Calculated properties

Task: estimate the r2SCAN result for SrNi$_{4}$Sb$_{2}$ (R$\bar{3}$m).
Answer: shear modulus 26.2 GPa, Young's modulus 71.8 GPa, Poisson ratio 0.37, density 7.48 g/cm³, hydrostatic bulk modulus 90.8 GPa and universal anisotropy index 19

Experiment gives VOSO4(H2O)6 (stanleyite) a density of 1.95 g/cm³ (specific gravity).
Q: What does r2SCAN+U+rVV10 give for VO(SO$_{4}$)·6H$_{2}$O (P$\bar{1}$)?
A: The shear modulus is 13.1 GPa, the Young's modulus is 34.1 GPa, the Poisson ratio is 0.30, the density is 2.08 g/cm³, the hydrostatic bulk modulus is 24.9 GPa and the universal anisotropy index is 1.2.

Task: estimate the r2SCAN result for Ca$_{2}$Ni$_{3}$RuGe$_{4}$ (P$\bar{4}$m2).
Answer: shear modulus 54.8 GPa, Young's modulus 142 GPa, Poisson ratio 0.29, density 6.55 g/cm³, hydrostatic bulk modulus 115 GPa and universal anisotropy index 0.16

Q: What does r2SCAN give for Mn$_{5}$Sn (Cmmm)?
A: The shear modulus is 46.7 GPa, the Young's modulus is 117 GPa, the Poisson ratio is 0.25, the density is 6.75 g/cm³, the hydrostatic bulk modulus is 77.1 GPa and the universal anisotropy index is 1.6.